Simulation summary

[SevenNet-l3i5 (machine-learned potential)] WGe (P213): lowest zone-centre optic mode frequency (negative when imaginary) = 49.84 1/cm
[GGA-PBEsol] Na2 O2 Zn1 (I4/mmm, #139): lowest zone-centre optic mode frequency (negative when imaginary) = 113.6 1/cm, orientationally averaged electronic relative permittivity εr,∞ = 3.285, orientationally averaged refractive index in the long-wavelength limit = 1.812
[r²SCAN] rhombohedral KNbO3 (R3m), +1.6% biaxial strain in the (11-20) plane: lowest zone-centre optic mode frequency (negative when imaginary) = 170.1 1/cm, isotropic average of the lattice thermal conductivity tensor at 300 K = 8.362 W/m·K, lattice thermal conductivity κ⊥ (normal to c) at 300 K = 8.777 W/m·K, κL along the c axis at 300 K = 7.532 W/m·K, average κL at 300 K (isotopically pure) = 8.408 W/m·K [experiment: unstrained KNbO3 (orthorhombic, Amm2): thermal conductivity 4 W/(m K)]
[GGA-PBEsol] Al1 Se3 Sr1 Te1 Tl1 (Aem2, #39): lowest zone-centre optic mode frequency (negative when imaginary) = 34.19 1/cm